| Compound | Space group | System | Theory | Remark | Defect formation energy [eV] |
|---|---|---|---|---|---|
| Mg4Ag2Cu | R-3m | neutral Mg vacancy (13-fold site), 28-atom cell, from the pure elements | HSE | doubtful: it includes the strain energy of another functional's geometry | 1.02 |
| ScCu2Al3 | P6/mmm, no. 191 | neutral point defect V_{Cu}, 36-atom simulation cell, with respect to the elemental phases | AM05 | doubtful: it includes the strain energy of another functional's geometry | 0.87 |
| Ga2AlPSb2 | P1 | neutral Al-on-Ga antisite (site 2 of 4), 36-atom cell, from the pure elements | r²SCAN | - | -0.26 |
| Rb3KZn2Ge2 | Pm, no. 6 | neutral point defect V_{Ge} (site 2 of 2), 32-atom simulation cell, with respect to the elemental phases | DFT-LDA | doubtful: it includes the strain energy of another functional's geometry | 1.78 |
| Ca2MnPd9 | P4/mmm, no. 123 | neutral point defect V_{Pd} (site 3 of 4), 24-atom simulation cell, with respect to the elemental phases | SOGGA11 | doubtful: it includes the strain energy of another functional's geometry | 0.79 |
| YRuSi | P4/nmm, no. 129 | neutral point defect Y_{Ru}, 24-atom simulation cell, with respect to the elemental phases | vdW-DF-cx | doubtful: it includes the strain energy of another functional's geometry | 2.45 |
| Ti3B2 | P4/mbm, no. 127 | neutral point defect C_{i}, 30-atom simulation cell, B-rich chemical potentials | DFT-LDA | doubtful: it includes the strain energy of another functional's geometry | -0.58 |
| Na4MgSi2Se6 | C2 | neutral Na vacancy (site 3 of 4), 26-atom cell, from the pure elements | GGA-PBEsol | - | 2.83 |
| TiNb2WAl12 | Cmm2, no. 35 | neutral point defect W_{Nb} (site 2 of 2), 48-atom simulation cell, with respect to the elemental phases | optB86b-vdW | doubtful: it includes the strain energy of another functional's geometry | 1.11 |
| Sc2Zn2O5 | P-3m1, no. 164 | neutral point defect V_{O} (next to 3 Sc and 3 Zn), 36-atom simulation cell, with respect to the elemental phases | r²SCAN | - | 5.44 |
| TaNb14Mo | P4/mmm | neutral Nb vacancy (site 4 of 5), 32-atom cell, from the pure elements | GGA-PBEsol | - | 2.66 |
| Bi2OS2 | Cmc21 | neutral S vacancy (9-fold site), 30-atom cell, from the pure elements | r2SCAN+SOC | doubtful: it includes the strain energy of another functional's geometry | 1.84 |